First-principles data

tetragonal MnGaSn in I4/mmm, spin-polarized, FM by WC => electronic density of states near the Fermi level (within about 0.4 eV) 0.609 states/eV per atom, spin polarization near the Fermi level -7.60 %, largest local spin magnetic moment μ$_{spin}$ 2.248 Bohr magnetons
trigonal Ru$_{4}$Cu$_{5}$Al$_{3}$ in P3m1 by r2SCAN+rVV10 => electronic density of states near the Fermi level (within about 0.4 eV) 0.627 states/eV per atom
orthorhombic CrTe$_{5}$ in Cmcm by rev-vdW-DF2 => electronic density of states near the Fermi level (within about 0.4 eV) 0.485 states/eV per atom, spin polarization near the Fermi level 62.60 %, largest local spin magnetic moment μ$_{spin}$ 2.487 Bohr magnetons
Ca2Ag7AuP4 in Pm, -2.4% biaxial strain in the (001) plane by HSE06 => electronic density of states near the Fermi level (within about 0.4 eV) 0.115 states/eV per atom
tetragonal Ti$_{4}$CoAu$_{8}$Al$_{3}$ in P4/mmm, at 8 GPa by HSEsol => electronic density of states near the Fermi level (within about 0.4 eV) 0.362 states/eV per atom, spin polarization near the Fermi level 15.21 %, largest local spin magnetic moment μ$_{spin}$ 1.969 Bohr magnetons
tetragonal ordered MnPt$_{5}$As$_{0.5}$P$_{0.5}$ in I4/mmm, opposite spins on successive (101) layers by HSE06 => electronic density of states near the Fermi level (within about 0.4 eV) 0.344 states/eV per atom, largest local spin magnetic moment μ$_{spin}$ 4.503 Bohr magnetons, energy difference ΔE with respect to the ferromagnetically initialised state 49.30 meV per Mn atom
Pd2AuTe6 in #162, P-31m ordering, 33% unlike pairs by OFR2 => electronic density of states near the Fermi level (within about 0.4 eV) 0.532 states/eV per atom
orthorhombic IrCr$_{2}$SbO$_{8}$ in Cmmm, uniaxial strain ∥ [001]: +1.5% by r2SCAN (remark: doubtful) => electronic density of states near the Fermi level (within about 0.4 eV) 0.205 states/eV per atom, spin polarization near the Fermi level 83.22 %, largest local spin magnetic moment μ$_{spin}$ 2.663 Bohr magnetons, energy difference ΔE with respect to the unstrained lattice 2.865 meV atom⁻¹, longitudinal stress in uniaxial tension (+) or compression (−) 6.030 GPa
trigonal Ni$_{2}$Cu$_{7}$Sn$_{3}$ in P3m1, at 20 GPa by r2SCAN => electronic density of states near the Fermi level (within about 0.4 eV) 0.273 states/eV per atom
monoclinic Sr$_{4}$Mg$_{4}$SnSb$_{3}$ in Pm by PBEsol => electronic density of states near the Fermi level (within about 0.4 eV) 0.467 states/eV per atom
CrRh2Pb in I4/mmm, on the lattice of CrRh2Sn by PBEsol => electronic density of states near the Fermi level (within about 0.4 eV) 0.564 states/eV per atom, largest local spin magnetic moment μ$_{spin}$ 2.692 Bohr magnetons, magnetocrystalline anisotropy energy (positive for an easy axis) -0.057 meV atom⁻¹, magneto-crystalline anisotropy energy (MAE) per volume (positive values favour an easy axis) -0.620 MJ/m³, local orbital moment on the most magnetic species -0.011 Bohr magnetons
CrHgO2 in R-3m, spins up-up-down-down by PBEsol => electronic density of states near the Fermi level (within about 0.4 eV) 0.713 states/eV per atom, largest local spin magnetic moment μ$_{spin}$ 2.169 Bohr magnetons, relative energy (ferromagnetic start = 0) 105.4 meV per Cr atom
tetragonal YCu$_{2}$O$_{4}$ in I4$_{1}$/a, -1.5% (001) biaxial strain by r2SCAN => electronic density of states near the Fermi level (within about 0.4 eV) 0.237 states/eV per atom, spin polarization near the Fermi level 86.58 %, largest local spin magnetic moment μ$_{spin}$ 0.319 Bohr magnetons, energy difference ΔE with respect to the unstrained lattice 4.923 meV atom⁻¹, mean in-plane normal stress in the tension-positive convention -4.555 GPa
Sr4Au6AlGa in Fmm2 by LDA => electronic density of states near the Fermi level (within about 0.4 eV) 0.520 states/eV per atom
TaSe5 in Cmcm, at 1.5 GPa by HISS => electronic density of states near the Fermi level (within about 0.4 eV) 0.256 states/eV per atom
trigonal MoReS$_{4}$ in P$\bar{3}$m1, at 1 GPa by rev-vdW-DF2 => electronic density of states near the Fermi level (within about 0.4 eV) 0.553 states/eV per atom